First-principles data

Q: What does r²SCAN give for Cr incorporated on the Ga sublattice (CrGa) in zincblende GaAs (ground-state structure at each charge state q)?
A: The minimum principal component of the elastic dipole tensor for q = 0 (positive = expansive) is -2.1 eV, the second-largest principal component of the elastic dipole tensor for charge state 0 (positive if the defect expands the lattice) is -1.6 eV and the elastic dipole tensor, max. principal value (q = 0, > 0 for expansion) is 4.5 eV.

Q: What does HSEsol give for the vacancy-H pair (Vac_Si–H_i) in α-quartz SiO2 (ground-state structure at each charge state q) (remark: the supercell may bias an open shell's anisotropy; depends on the cell's size; not checked against measurements)?
A: The minimum principal component of the elastic dipole tensor for q = 0 (positive = expansive) is -22.1 eV, the second-largest principal component of the elastic dipole tensor for charge state 0 (positive if the defect expands the lattice) is 5.6 eV and the elastic dipole tensor, max. principal value (q = 0, > 0 for expansion) is 12.4 eV.

Task: estimate the HSE06 result for the Fe-S pair (FeGa–SO) in monoclinic Ga2O3 (ground-state structure at each charge state q) (remark: the supercell may bias an open shell's anisotropy; not checked against measurements).
Answer: minimum principal component of the elastic dipole tensor, charge state +2, Fermi level at the valence band maximum (positive for expansion) 4.8 eV, middle of the three eigenvalues of the elastic dipole P, charge state q = +2, Fermi level pinned at the VBM, P > 0 for expansion 18.0 eV and largest elastic dipole eigenvalue at charge +2, Fermi energy at the valence-band maximum (positive if the lattice expands) 21.7 eV

Q: What does HSE06 give for the S-H pair (S_C–H_i) in 4H-SiC (P63mc) (ground-state structure at each charge state q) (remark: not checked against measurements)?
A: The minimum principal component of the elastic dipole tensor, charge state +1, Fermi level at the valence band maximum (positive for expansion) is 15.5 eV, the middle of the three eigenvalues of the elastic dipole P, charge state q = +1, Fermi level pinned at the VBM, P > 0 for expansion is 18.4 eV and the largest elastic dipole eigenvalue at charge +1, Fermi energy at the valence-band maximum (positive if the lattice expands) is 19.1 eV.

Task: estimate the DD-r2SCAN result for the F-Ga pair (FO–GaAl) in theta-Al2O3 (ground-state structure at each charge state q) (remark: the pair may not be bound; not checked against measurements).
Answer: minimum principal component of the elastic dipole tensor, charge state +1, Fermi level at the valence band maximum (positive for expansion) 3.8 eV, middle of the three eigenvalues of the elastic dipole P, charge state q = +1, Fermi level pinned at the VBM, P > 0 for expansion 5.0 eV and largest elastic dipole eigenvalue at charge +1, Fermi energy at the valence-band maximum (positive if the lattice expands) 5.8 eV

Task: estimate the DD-r2SCAN result for Hf on Al's site next to Y on Al's site in wurtzite AlN (P63mc) (in its lowest form at each charge) (remark: not checked against measurements).
Answer: minimum principal component of the elastic dipole tensor, charge state -1, Fermi level at the valence band maximum (positive for expansion) 16.6 eV, middle of the three eigenvalues of the elastic dipole P, charge state q = -1, Fermi level pinned at the VBM, P > 0 for expansion 40.5 eV and largest elastic dipole eigenvalue at charge -1, Fermi energy at the valence-band maximum (positive if the lattice expands) 40.7 eV

Q: What does HSE06 give for Al on Zn's site next to a vacancy of Zn in zinc-blende ZnS (F-43m) (in its lowest form at each charge) (remark: not checked against measurements)?
A: The minimum principal component of the elastic dipole tensor, charge state -1, Fermi level at the valence band maximum (positive for expansion) is -4.3 eV, the middle of the three eigenvalues of the elastic dipole P, charge state q = -1, Fermi level pinned at the VBM, P > 0 for expansion is -4.1 eV and the largest elastic dipole eigenvalue at charge -1, Fermi energy at the valence-band maximum (positive if the lattice expands) is -3.5 eV.

Q: What does HSE06 give for the B-N pair (BSi–NO) in sinoite (Si2N2O) (ground-state structure at each charge state q) (remark: the supercell may bias an open shell's anisotropy; not checked against measurements)?
A: The minimum principal component of the elastic dipole tensor, charge state -1, Fermi level at the valence band maximum (positive for expansion) is -5.0 eV, the middle of the three eigenvalues of the elastic dipole P, charge state q = -1, Fermi level pinned at the VBM, P > 0 for expansion is -4.0 eV and the largest elastic dipole eigenvalue at charge -1, Fermi energy at the valence-band maximum (positive if the lattice expands) is -1.4 eV.

Q: What does r²SCAN give for the F-Zr pair (FO–ZrHf) in ferroelectric orthorhombic HfO2 (ground-state structure at each charge state q) (remark: not checked against measurements)?
A: The minimum principal component of the elastic dipole tensor, charge state +1, Fermi level at the valence band maximum (positive for expansion) is -2.0 eV, the middle of the three eigenvalues of the elastic dipole P, charge state q = +1, Fermi level pinned at the VBM, P > 0 for expansion is 2.5 eV and the largest elastic dipole eigenvalue at charge +1, Fermi energy at the valence-band maximum (positive if the lattice expands) is 4.0 eV.

Task: estimate the r²SCAN result for F on O's site next to Hf on Y's site in cubic Y2O3 (Ia-3) (in its lowest form at each charge) (remark: not checked against measurements).
Answer: minimum principal component of the elastic dipole tensor for q = 0 (positive = expansive) -4.7 eV, second-largest principal component of the elastic dipole tensor for charge state 0 (positive if the defect expands the lattice) -1.6 eV and elastic dipole tensor, max. principal value (q = 0, > 0 for expansion) -1.0 eV

Task: estimate the HSE06 result for the Ca-Ti pair (CaZr–TiZr) in monoclinic ZrO2 (P21/c) (ground-state structure at each charge state q) (remark: not checked against measurements).
Answer: minimum principal component of the elastic dipole tensor, charge state -2, Fermi level at the valence band maximum (positive for expansion) -1.1 eV, middle of the three eigenvalues of the elastic dipole P, charge state q = -2, Fermi level pinned at the VBM, P > 0 for expansion 2.2 eV and largest elastic dipole eigenvalue at charge -2, Fermi energy at the valence-band maximum (positive if the lattice expands) 13.4 eV

Q: What does r²SCAN give for C at an interstitial site (C_i) in HfSiO4 (I41/amd) (at the global minimum of its migration energy profile) (remark: a rival form or path lies close; not checked against measurements)?
A: The minimum principal component of the elastic dipole tensor, charge state +4, Fermi level at the valence band maximum (positive for expansion) is 8.6 eV, the middle of the three eigenvalues of the elastic dipole P, charge state q = +4, Fermi level pinned at the VBM, P > 0 for expansion is 12.9 eV and the largest elastic dipole eigenvalue at charge +4, Fermi energy at the valence-band maximum (positive if the lattice expands) is 22.2 eV.